DFT results

RPBE//rev-vdW-DF2 gives adsorbed Ni(PF3) on Al-terminated Ni2Al3(10-11) (remark: the same calculation in rev-vdW-DF2 missed its lab check) a formation energy (against Ni(s), HF(g), PH3(g) and H2(g)) of -2.42 eV.